gaseous CHF2, name: difluoromethyl radical by ωB97M-V//ωB97X-D3(BJ) => C 2p contribution to the orbital from which the electron is removed in vertical ionisation 58 %, F 2p contribution to the orbital from which the electron is removed in vertical ionisation 26 %, C 2s contribution to the orbital from which the electron is removed in vertical ionisation 9 %, residual weight of the vertically ionized orbital after projecting out the occupied free-atom shells 5 %, rms radius of the hole orbital for vertical ionization 1.2 Å
gaseous Hf(CH2SiMe3)Cl3, name: trichloro(trimethylsilylmethyl)hafnium by ωB97M-V//ωB97X-D3(BJ) => C 2p contribution to the orbital from which the electron is removed in vertical ionisation 72 %, Hf 5d contribution to the orbital from which the electron is removed in vertical ionisation 10 %, Si 3p contribution to the orbital from which the electron is removed in vertical ionisation 5 %, rms radius of the hole orbital for vertical ionization 2.0 Å